Calculated properties

TiNbCo5Al in #123, neutral Va_Nb center, 32-atom cell, from the pure elements by MACE-MPA-0 (machine-learned potential) => formation energy 3.1 eV
La2Sc2Ge2N in #139, (100) surface, 6.5 Å film by r2SCAN => work function 3.1 eV
NiSn2 in Pnma, (100) surface, 10.1 Å film by r2SCAN+rVV10 => density of states within about 0.2 eV of the Fermi level 0.603 states/eV per atom
zinc aluminate spinel, Ir_Al center, 1 in 8 by r2SCANh => calculated widest gap near the Fermi level 3.579 eV, calculated gap between filled and empty levels 3.579 eV
MgSeO4 (magnesium selenate) in #62, Br_O center (site 3 of 3), 1 in 32 by DD-RSH-CAM => net spin moment of the cell 1 μB, largest spin moment on one atom 0.366 μB
MgZr6Al in #123, Ga_Al center, 1 in 4 by PBEsol => density of states within about 0.4 eV of the Fermi level 0.926 states/eV per atom
Ti3Ru in #123, Hf_Ti center (14-fold site), 1 in 24 by r2SCAN => lattice constant a 3.065 Å, lattice constant c 6.777 Å, mean distance from the doped site to its 14 nearest neighbours 3.024 Å, change in volume per atom 0.922 %
SrMnSi in #129 by PBEsol+SOC => density of states within about 0.2 eV of the Fermi level 0.692 states/eV per atom, largest spin moment on one atom 2.094 μB, largest orbital moment on one atom, in size 0.029 μB
K2Mo2O7 (potassium dimolybdate) in #2, F_O center (site 3 of 7), 1 in 28 by PBEsol => calculated gap between filled and empty levels 0.704 eV
Heusler HfPd2Sn in #225, (110) surface, 6.9 Å film by r2SCAN => surface energy 1.4 J/m2
SrIrIn2Ga2 in Pmma by PBEsol => formation energy -0.5 eV/atom
Ba2AgO6I in #148, neutral Ag_I center, 40-atom cell by r2SCAN+D3(BJ)-ATM => calculated gap between filled and empty levels 0.000 eV
La2AgGa2 in #12 by PBEsol => lattice constant a 10.77 Å, lattice constant b 4.650 Å, lattice constant c 10.98 Å
Hg2SiS4 in I-42m by PBEsol => bulk modulus 35 GPa
Zr6AuSn in Pm-3, Sb substituting for Sn, 1 in 4 by PBEsol => density of states within about 0.4 eV of the Fermi level 0.843 states/eV per atom
η-Fe5Si3, Ni_Fe center (8-fold site), 1 in 20 by PBEsol => substitution energy 0.0 eV